monoclinic HfO2 (P21/c), C on O's site next to W on Hf's site, charge -1, spin 1/2, on the O site with 4 Hf at a mean 2.20 Å, about C1 symmetry, nucleus: Hf with 6 O at 2.06 to 2.24 Å and 1 C at 2.29 Å, 3.53 Å from the atom with the most spin
functional: HSE06
atomic spin population (Voronoi partitioning): -0.007 electrons
atomic p spin population ρ<sub>p</sub> (PAW sphere): -0.001 electrons
d-projected spin magnetization within the atom's PAW sphere: -0.005 electrons